Simulation summary

Calculations on zirconium chloronitride (ZrNCl) (P2$_1$3, #198) with derived from G0W0 with the Bethe-Salpeter equation (from r²SCAN) yield a calculated optical bandgap mismatch relative to a target of 4.4 eV of 1.13 eV. With derived from G0W0 with the Bethe-Salpeter equation (from r²SCAN), we obtain for Cs2HBr (P4/mmm) a calculated optical bandgap mismatch relative to a target of 4.4 eV of 0.22 eV.